Calculated properties

At the DFT (PBEsol) level, CaAg2Ga3 (space group P6/mmm) shows a volumetric mass density of 6.850 g/cm3, an average nearest-neighbor distance ⟨dNN⟩ of 2.773 angstrom, a cell parameter a of 5.447 angstrom, a lattice constant c of 4.386 angstrom and a mean bond length between the Ag site and its 6 nearest neighbours of 2.699 angstrom. According to r2SCAN meta-GGA, Zn5Tl2S8 (space group I-4m2) has a volumetric mass density of 4.977 g/cm3, an average nearest-neighbor distance ⟨dNN⟩ of 2.348 angstrom, a cell parameter a of 7.723 angstrom, a lattice constant c of 11.10 angstrom and a mean bond length between the Tl site and its 4 nearest neighbours of 2.543 angstrom. At the HSE06 hybrid DFT level, CuNb3O8 (space group C2/c) shows a volumetric mass density of 5.531 g/cm3, an average nearest-neighbor distance ⟨dNN⟩ of 1.889 angstrom, a cell parameter a of 9.523 angstrom, a b-axis lattice constant of 11.76 angstrom, a lattice constant c of 5.041 angstrom and a lattice angle β of the conventional cell of 90.86 deg. According to r2SCAN meta-GGA, TiNiP (space group P63/mmc) has a volumetric mass density of 5.807 g/cm3, an average nearest-neighbor distance ⟨dNN⟩ of 2.312 angstrom, a cell parameter a of 3.660 angstrom, a lattice constant c of 6.779 angstrom and a mean bond length between the Ti site and its 12 nearest neighbours of 2.709 angstrom. At the r2SCAN meta-GGA level, LuRhPtAu (space group Pmmm) shows a volumetric mass density of 16.48 g/cm3, an average nearest-neighbor distance ⟨dNN⟩ of 2.851 angstrom, a cell parameter a of 3.955 angstrom, a b-axis lattice constant of 4.108 angstrom, a lattice constant c of 4.154 angstrom and a mean bond length between the Lu site and its 12 nearest neighbours of 2.880 angstrom. According to r2SCAN meta-GGA, Zr3Pt2 (space group P-3m1) has a volumetric mass density of 10.18 g/cm3, an average nearest-neighbor distance ⟨dNN⟩ of 2.760 angstrom, a cell parameter a of 4.548 angstrom, a lattice constant c of 6.042 angstrom and a mean first-shell distance at the Zr site of 3.062 angstrom. At the r2SCAN meta-GGA level, RbNa2BiBr6 (space group R3) shows a volumetric mass density of 3.917 g/cm3, an average nearest-neighbor distance ⟨dNN⟩ of 2.942 angstrom, a cell parameter a of 7.625 angstrom, a lattice constant c of 20.71 angstrom and a mean bond length between the Rb site and its 6 nearest neighbours of 3.443 angstrom. According to r2SCAN meta-GGA, Pd2PtAl (space group P4/mmm) has a volumetric mass density of 12.45 g/cm3, an average nearest-neighbor distance ⟨dNN⟩ of 2.631 angstrom, a cell parameter a of 2.842 angstrom, a lattice constant c of 7.185 angstrom and a mean bond length between the Pt site and its 12 nearest neighbours of 2.839 angstrom. At the r2SCAN meta-GGA level, Ti6HfNb2In3 (space group Cmmm) shows a volumetric mass density of 7.382 g/cm3, an average nearest-neighbor distance ⟨dNN⟩ of 2.838 angstrom, a cell parameter a of 4.781 angstrom, a b-axis lattice constant of 14.29 angstrom, a lattice constant c of 6.558 angstrom and a mean Nb–neighbor distance (8 nearest neighbors) of 2.819 angstrom. At the r2SCAN meta-GGA level, NbW2 (space group C2/m) shows a volumetric mass density of 15.46 g/cm3, an average nearest-neighbor distance ⟨dNN⟩ of 2.759 angstrom, a cell parameter a of 9.617 angstrom, a b-axis lattice constant of 4.531 angstrom, a lattice constant c of 5.551 angstrom and a lattice angle β of the conventional cell of 125.1 deg. According to rVV10, MgO4 (space group P2/m) has a volumetric mass density of 2.433 g/cm3, an average nearest-neighbor distance ⟨dNN⟩ of 1.547 angstrom, a cell parameter a of 2.813 angstrom, a b-axis lattice constant of 2.809 angstrom, a lattice constant c of 7.628 angstrom and a lattice angle β of the conventional cell of 90.29 deg. According to r2SCAN meta-GGA, HgMg3Te3Se (space group Pm) has a volumetric mass density of 4.723 g/cm3, an average nearest-neighbor distance ⟨dNN⟩ of 2.704 angstrom, a cell parameter a of 7.783 angstrom, a b-axis lattice constant of 4.518 angstrom, a lattice constant c of 7.786 angstrom and a lattice angle β of the conventional cell of 109.3 deg. At the r2SCAN meta-GGA level, Cd5AuAg2 (space group Immm) shows a volumetric mass density of 10.53 g/cm3, a cell parameter a of 6.245 angstrom, a b-axis lattice constant of 6.247 angstrom, a lattice constant c of 7.882 angstrom and a mean Cd–neighbor distance (12 nearest neighbors) of 3.014 angstrom. At the DFT (PBEsol) level, Mg2Pb3 (space group R-3m) shows a volumetric mass density of 8.328 g/cm3, an average nearest-neighbor distance ⟨dNN⟩ of 3.204 angstrom, a cell parameter a of 3.451 angstrom, a lattice constant c of 38.88 angstrom and a mean bond length between the Pb site and its 12 nearest neighbours of 3.382 angstrom. At the r2SCAN meta-GGA level, YMnCoGe2 (space group F222) shows a volumetric mass density of 6.841 g/cm3, an average nearest-neighbor distance ⟨dNN⟩ of 2.575 angstrom and a mean Co–neighbor distance (4 nearest neighbors) of 2.451 angstrom. At the r2SCAN meta-GGA level, Ni2PdO4 (space group Cmmm) (remark: not the ground state) shows a volumetric mass density of 6.391 g/cm3, an average nearest-neighbor distance ⟨dNN⟩ of 2.025 angstrom, a cell parameter a of 5.891 angstrom, a b-axis lattice constant of 8.464 angstrom, a lattice constant c of 2.999 angstrom and a mean Ni–neighbor distance (6 nearest neighbors) of 2.111 angstrom. According to r2SCAN meta-GGA, In6SbAs5 (space group Cm) has a volumetric mass density of 5.465 g/cm3, an average nearest-neighbor distance ⟨dNN⟩ of 2.588 angstrom, a cell parameter a of 7.569 angstrom, a b-axis lattice constant of 13.12 angstrom, a lattice constant c of 7.678 angstrom and a lattice angle β of the conventional cell of 109.1 deg. At the r2SCAN meta-GGA level, A15 Ta3Au (space group Pm-3n) (+0.5% uniaxial strain along [001]) shows a volumetric mass density of 17.32 g/cm3, an average nearest-neighbor distance ⟨dNN⟩ of 2.682 angstrom, a shortest Au nearest-neighbour distance of 2.910 angstrom, a maximum first-shell Au–neighbour separation r_max of 2.923 angstrom and a mean ε_trans of -0.110 %. According to r2SCAN meta-GGA, ZnIn4Sb4S (space group R3m) has a volumetric mass density of 5.349 g/cm3, an average nearest-neighbor distance ⟨dNN⟩ of 2.699 angstrom, a cell parameter a of 4.536 angstrom, a lattice constant c of 54.55 angstrom and a mean bond length between the Sb site and its 4 nearest neighbours of 2.792 angstrom. At the r2SCAN meta-GGA level, SbNO (space group P32) shows a volumetric mass density of 5.027 g/cm3, an average nearest-neighbor distance ⟨dNN⟩ of 1.933 angstrom, a cell parameter a of 5.290 angstrom, a lattice constant c of 6.205 angstrom and a mean bond length between the Sb site and its 4 nearest neighbours of 1.941 angstrom. At the DFT (PBEsol) level, ZrS (space group I41md) shows a volumetric mass density of 5.928 g/cm3, an average nearest-neighbor distance ⟨dNN⟩ of 2.605 angstrom, a cell parameter a of 3.405 angstrom, a lattice constant c of 11.91 angstrom and a mean bond length between the Zr site and its 6 nearest neighbours of 2.608 angstrom. According to r2SCAN meta-GGA, TiSi (space group Cmcm) has a volumetric mass density of 4.269 g/cm3, an average nearest-neighbor distance ⟨dNN⟩ of 2.465 angstrom, a cell parameter a of 3.513 angstrom, a b-axis lattice constant of 9.366 angstrom, a lattice constant c of 3.591 angstrom and a mean bond length between the Ti site and its 7 nearest neighbours of 2.626 angstrom. When TiSi (orthorhombic, Pnma) is measured, the density is 4.34 g/cm³ (printed as specific gravity). According to r2SCAN meta-GGA, TiNb2Co6Ga3 (space group Immm) has a volumetric mass density of 8.658 g/cm3, an average nearest-neighbor distance ⟨dNN⟩ of 2.537 angstrom, a cell parameter a of 4.160 angstrom, a b-axis lattice constant of 5.886 angstrom, a lattice constant c of 12.48 angstrom and a mean Ti–neighbor distance (8 nearest neighbors) of 2.539 angstrom. According to DFT (PBEsol), KCaBN2 (space group I-4m2) has a volumetric mass density of 1.942 g/cm3, an average nearest-neighbor distance ⟨dNN⟩ of 1.825 angstrom, a cell parameter a of 4.752 angstrom, a lattice constant c of 8.933 angstrom and a mean bond length between the K site and its 4 nearest neighbours of 2.534 angstrom. At the r2SCAN meta-GGA level, BaCoSiO6 (space group P312) (remark: not the ground state) shows a volumetric mass density of 4.593 g/cm3, an average nearest-neighbor distance ⟨dNN⟩ of 1.876 angstrom, a cell parameter a of 4.802 angstrom, a lattice constant c of 5.799 angstrom and a mean bond length between the Co site and its 6 nearest neighbours of 1.825 angstrom. According to r2SCAN meta-GGA, magnesium tungstate (MgWO4) (space group I41/a) has a volumetric mass density of 6.898 g/cm3, an average nearest-neighbor distance ⟨dNN⟩ of 1.864 angstrom, a cell parameter a of 4.937 angstrom, a lattice constant c of 10.75 angstrom and a mean Mg–neighbor distance (8 nearest neighbors) of 2.259 angstrom. Experiment gives MgWO4 (P2/c) a density of 6.89 g/cm³. According to r2SCAN meta-GGA, ScRh2Si2 (space group I4/mmm) has a volumetric mass density of 6.625 g/cm3, an average nearest-neighbor distance ⟨dNN⟩ of 2.487 angstrom, a cell parameter a of 3.969 angstrom, a lattice constant c of 9.767 angstrom and a mean bond length between the Rh site and its 4 nearest neighbours of 2.357 angstrom. According to r2SCAN meta-GGA, Ni6Ga4AlSi (space group I4/mmm) has a volumetric mass density of 8.135 g/cm3, an average nearest-neighbor distance ⟨dNN⟩ of 2.455 angstrom, a cell parameter a of 4.014 angstrom, a lattice constant c of 17.39 angstrom and a mean bond length between the Si site and its 14 nearest neighbours of 2.607 angstrom. At the r2SCAN meta-GGA level, GaAl5As6 (space group C222) shows a volumetric mass density of 3.959 g/cm3, an average nearest-neighbor distance ⟨dNN⟩ of 2.457 angstrom, a cell parameter a of 5.677 angstrom, a b-axis lattice constant of 17.03 angstrom, a lattice constant c of 5.677 angstrom and a mean bond length between the As site and its 4 nearest neighbours of 2.458 angstrom. At the r2SCAN meta-GGA level, HgAg2SiTe4 (space group I-42m) shows a volumetric mass density of 6.271 g/cm3, an average nearest-neighbor distance ⟨dNN⟩ of 2.643 angstrom, a cell parameter a of 6.323 angstrom, a lattice constant c of 12.65 angstrom and a mean bond length between the Hg site and its 4 nearest neighbours of 2.891 angstrom. At the r2SCAN meta-GGA level, Rb2K2Sr3CaSb4 (space group Fmm2) shows a volumetric mass density of 3.261 g/cm3, an average nearest-neighbor distance ⟨dNN⟩ of 3.356 angstrom, a cell parameter a of 11.20 angstrom, a b-axis lattice constant of 11.21 angstrom, a lattice constant c of 16.86 angstrom and a mean Ca–neighbor distance (4 nearest neighbors) of 3.207 angstrom. At the r2SCAN meta-GGA level, InGa2P2Sb (space group Cm) shows a volumetric mass density of 4.872 g/cm3, an average nearest-neighbor distance ⟨dNN⟩ of 2.462 angstrom, a cell parameter a of 18.05 angstrom, a b-axis lattice constant of 4.113 angstrom, a lattice constant c of 8.283 angstrom and a lattice angle β of the conventional cell of 103.7 deg.